Calculated properties

According to PBE, BeHg₂Zn₂O₅ (C2/m, #12) has an average distance from the Be site to its 6 nearest neighbors of 2.179 Å.